Calculated properties

GGA-PBEsol gives Co3Ir6Ag2Cu (space group Pm) a net spin moment of 0.41 μ_B/atom.
r²SCAN gives a (110)-oriented RuNiCu surface (space group #107) (thickness t = 7.3 Å) a net spin moment of 0.64 μ_B/atom.
GGA-PBE predicts that Fe3NiO4 (space group Pm-3m) has a net spin moment of 1.75 μ_B/atom.
r²SCAN predicts that a (11-20)-oriented FeCo2 surface (space group #187) (thickness t = 7.3 Å) has a net spin moment of 2.18 μ_B/atom.
GGA-PBEsol gives CoRhAl (space group P3m1) a net spin moment of 0.35 μ_B/atom.
GGA-PBEsol predicts that spinel MgCr2O4 (remark: not the ground state) has a net spin moment of 0.86 μ_B/atom.
GGA-PBEsol gives Co2NiSn2S2 (space group #12) a net spin moment of 0.02 μ_B/atom.
PW91 predicts that Fe2SeTe (space group P-6m2) has a net spin moment of 1.05 μ_B/atom.
LDA+U gives a (001)-oriented VF2 surface (space group #136) (thickness t = 4.9 Å) a net spin moment of 1.00 μ_B/atom.
r²SCAN predicts that a slab cut parallel to the (10-10) plane of AgTiGe (~12 Å thick, indexed on the ordered crystal's axes, outermost Ag replaced by Zn) has a net spin moment of 0.22 μ_B/atom.
rVV10 predicts that Co2Pd3PtNi2 (space group #38) has a net spin moment of 0.81 μ_B/atom.
GGA-PBEsol predicts that FeCrSi2 (space group P21) has a net spin moment of 0.16 μ_B/atom.